DFT results

## In5GaAl4P6Sb4 [Cm]
PBEsol results
alloy formation enthalpy from the R3m parent compounds In3Al2P3Sb2 and Ga3Al2P3Sb2: 10.77 meV per atom